Computed values

Q: What does r2SCAN give for In5AlAs4Sb2 (space group No. 25)?
A: The volume is 30 Å^3/atom.